First-principles data

Molybdenum-site niobium (Nb<sub>Mo</sub>) (6-fold site) in ordered W<sub>0.5</sub>Mo<sub>4.5</sub>Ge<sub>3</sub> (C2) (1-in-18 replacement) was studied in r²SCAN+rVV10+SOC, where its mean density of states in a window of roughly ±0.4 eV centred on E<sub>F</sub> equals 0.622 states/eV per atom.

Within BEEF-vdW, strontium-site magnesium (Mg<sub>Sr</sub>) in Pd<sub>2</sub>PtSrAs (C2/m) (1-in-6 replacement) is found to have a mean density of states in a window of roughly ±0.4 eV centred on E<sub>F</sub> of 0.447 states/eV per atom.

Within vdW-DF3-opt2, neutral selenium on the tin site (Se<sub>Sn</sub>) (site 3 of 3) in Sn<sub>3</sub>TaS<sub>7</sub>Se (P3m1) (36 atoms/cell) is found to have a mean density of states in a window of roughly ±0.4 eV centred on E<sub>F</sub> of 0.213 states/eV per atom.

L12 Ir<sub>3</sub>Ti (Pm-3m) was studied in sX-LDA, where its mean density of states in a window of roughly ±0.4 eV centred on E<sub>F</sub> equals 0.542 states/eV per atom.